DFT results

β-Si3N4 [P63/m], Ce on Si's site by hybrid DFT (HSE06) -> distance between Ce and its nearest neighbor N in the +1 charge state 2.11 Å, displacement of Ce from the lattice site in charge state +1 2.07 Å, distance between Ce and its nearest neighbor N in the 0 charge state 2.09 Å, displacement of Ce from the lattice site in charge state 0 0.19 Å, distance between Ce and its nearest neighbor N in the -1 charge state 2.17 Å, displacement of Ce from the lattice site in charge state -1 0.17 Å
hexagonal BN, Ce_B by r2SCAN+rVV10 -> distance between Ce and its nearest neighbor N in the +1 charge state 2.11 Å, displacement of Ce from the lattice site in charge state +1 1.09 Å, distance between Ce and its nearest neighbor N in the 0 charge state 2.21 Å, displacement of Ce from the lattice site in charge state 0 1.13 Å, distance between Ce and its nearest neighbor N in the -1 charge state 2.22 Å, displacement of Ce from the lattice site in charge state -1 1.20 Å